Calculated properties

According to DFT (r2SCAN), La5AgZn4 (P4/mmm) has an electrons per atom (filled shells, Zn 3d) of 9.9 and a band centre from the Fermi level (filled shells, Zn 3d) of -7.15 eV.
According to DFT (r2SCAN), EuRhSi3 (I4mm) has an electrons per atom (filled shells, Si 3p) of 2.6 and a band centre from the Fermi level (filled shells, Si 3p) of -3.76 eV.
According to DFT (r2SCAN), Hf4TiRu5 (P4/mmm) has an electrons per atom (filled shells, Hf 5d) of 2.9, a band centre from the Fermi level (filled shells, Hf 5d) of -3.13 eV, an electrons per atom (filled shells, Ti 3d) of 2.7, a band centre from the Fermi level (filled shells, Ti 3d) of -2.67 eV, an electrons per atom (filled shells, Ru 4d) of 7.4 and a band centre from the Fermi level (filled shells, Ru 4d) of -2.93 eV.
At the DFT (r2SCAN) level, Ca12Cu5In (Immm) shows an electrons per atom (filled shells, Cu 3d) of 9.9, a band centre from the Fermi level (filled shells, Cu 3d) of -2.95 eV, an electrons per atom (filled shells, In 5s) of 1.7, a band centre from the Fermi level (filled shells, In 5s) of -5.00 eV, an electrons per atom (filled shells, In 5p) of 3.8 and a band centre from the Fermi level (filled shells, In 5p) of -1.04 eV.
At the DFT (r2SCAN) level, URh2B2C (I4/mmm) shows an electrons per atom (filled shells, B 2p) of 2.4, a band centre from the Fermi level (filled shells, B 2p) of -4.78 eV, an electrons per atom (filled shells, C 2p) of 3.2 and a band centre from the Fermi level (filled shells, C 2p) of -4.65 eV.
At the r²SCAN+rVV10 level, La8Ge3Te4S (R-3m) shows an electrons per atom (filled shells, Ge 4p) of 3.0, a band centre from the Fermi level (filled shells, Ge 4p) of -1.36 eV, an electrons per atom (filled shells, Te 5s) of 1.6, a band centre from the Fermi level (filled shells, Te 5s) of -11.77 eV, an electrons per atom (filled shells, Te 5p) of 4.4 and a band centre from the Fermi level (filled shells, Te 5p) of -3.49 eV.
According to DFT (r2SCAN), Ti8ZnSb2 (C2/m) has an electrons per atom (filled shells, Sb 5p) of 3.8 and a band centre from the Fermi level (filled shells, Sb 5p) of -3.74 eV.
At the DFT (r2SCAN) level, BaMn2AsN2 (P-1) shows an electrons per atom (filled shells, As 4p) of 4.0, a band centre from the Fermi level (filled shells, As 4p) of -3.16 eV, an electrons per atom (filled shells, N 2p) of 4.1 and a band centre from the Fermi level (filled shells, N 2p) of -4.05 eV.
According to DFT (r2SCAN), ScPd6In (P4/mmm) has an electrons per atom (filled shells, In 5p) of 1.9 and a band centre from the Fermi level (filled shells, In 5p) of -3.67 eV.
At the DFT (r2SCAN) level, Cr2Pt9In (P4/mmm) shows an electrons per atom (filled shells, In 5p) of 2.1 and a band centre from the Fermi level (filled shells, In 5p) of -4.83 eV.
At the DFT (r2SCAN) level, Y3In3Al (C2/m) shows an electrons per atom (filled shells, Al 3p) of 2.2 and a band centre from the Fermi level (filled shells, Al 3p) of -2.92 eV.
According to DFT (r2SCAN), Ba3Zn2In3 (Cmcm) has an electrons per atom (filled shells, In 5p) of 3.1 and a band centre from the Fermi level (filled shells, In 5p) of -1.44 eV.